Compound, Symmetry, System, Theory, Remark, Result
polar orthorhombic (Pca21) Hf0.5Zr0.5O2 with Mg on 3.12% of the cation sites and compensating vacancies on 1.56% of the O sites, -, "(001) film at +1% biaxial strain, one quasi-random Zr16Hf15MgO63 cell", r2SCAN+rVV10, -, calculated density 7.895 g/cm³; effective phonon frequency of the polar modes 296 cm^-1
solid Al2(C12H26N2O2)2(Me)2 (C12H26N2O2 has SMILES CN(C)CCN(CC(C)(C)[O-])CC(C)(C)[O-]), -, "molecular crystal, space group P21/c, 2 formula units per primitive cell", rev-vdW-DF2, -, crystal density 1.164 g/cm³; lattice parameter along the unique axis 14.899 Å
solid Sn3(Me)6S3, -, "molecular crystal, space group P21/c, 8 formula units per primitive cell", rev-vdW-DF2, -, crystal density 2.291 g/cm³; lattice parameter along the unique axis 12.789 Å
glassy Mo2C, -, without spin, RPBE on rescaled r2SCAN cells, not checked against measurements; a learned potential made the glass, ρ_m 8.84 g/cm³
wurtzite GaN with B on 2.08% of the cation sites, -, "stress-free, one quasi-random Ga47BN48 cell", r2SCAN+rVV10, -, calculated density 6.132 g/cm³; effective frequency of polar phonons polarised perpendicular to c 559 cm^-1; effective polar-mode frequency along the c-axis 538 cm^-1
wurtzite AlN with La on 16.7% of the cation sites, -, "(0001) film at -1% biaxial strain, one quasi-random Al40La8N48 cell", r2SCAN+rVV10, -, calculated density 4.239 g/cm³; effective frequency of polar phonons polarised perpendicular to c 531 cm^-1; effective polar-mode frequency along the c-axis 486 cm^-1
"Pca2₁ Hf0.5Zr0.5O2 with 3.12% Ba on cation sites, compensated by vacancies on 1.56% of O sites", -, "(001) film at 0% biaxial strain, one quasi-random Zr16Hf15BaO63 cell", r2SCAN+rVV10, -, calculated density 8.102 g/cm³; effective phonon frequency of the polar modes 302 cm^-1
"lithium- and hafnium-codoped wurtzite AlN, with 2.08% and 4.17% of cation sites occupied, respectively", -, "stress-free, one quasi-random Al45Hf2LiN48 cell", r2SCAN+rVV10, -, calculated density 3.686 g/cm³; effective frequency of polar phonons polarised perpendicular to c 662 cm^-1; effective polar-mode frequency along the c-axis 592 cm^-1
tetragonal (P42/nmc) ZrO2 with Sc on 3.12% of the cation sites and F on 1.56% of the anion sites, -, "stress-free, one quasi-random Zr31ScO63F cell", r2SCAN+rVV10, -, calculated density 6.027 g/cm³; effective phonon frequency of the polar modes 205 cm^-1
wurtzite ZnO doped with 33.3% Mg on the cation sites, -, "(0001) film at -1% biaxial strain, one quasi-random Zn32Mg16O48 cell", r2SCAN+rVV10, -, calculated density 4.843 g/cm³; effective frequency of polar phonons polarised perpendicular to c 448 cm^-1; effective polar-mode frequency along the c-axis 422 cm^-1
wurtzite GaN doped with 41.7% Lu on the cation sites, -, "stress-free, one quasi-random Ga28Lu20N48 cell", r2SCAN+rVV10, -, calculated density 7.989 g/cm³; effective frequency of polar phonons polarised perpendicular to c 499 cm^-1; effective polar-mode frequency along the c-axis 433 cm^-1
CoSi, P213, "randomly placed B atoms on Si sites, 3.1 per 100 lattice sites, or 6% of the Si sites", GGA-PBEsol, -, theoretical density 6.86 g/cm³; volumetric strain with respect to the ideal crystal with an equal number of sites (error bar of at least 0.5 percentage points) -1.4 %